First-principles data

Within r2SCAN+rVV10, the (001) surface of CuIn2AsSe2 [I-4m2] (ending in half a plane of Cu over Se) is found to have a mean of the two principal surface stresses (tension positive) of 0.2 N/m.

the full-Heusler Fe₂TiSi(110) surface (Fe₂TiSi-terminated, with Fe₂TiSi beneath) was studied in r2SCAN, where its mean of the two principal surface stresses (tension positive) equals 3.6 N/m.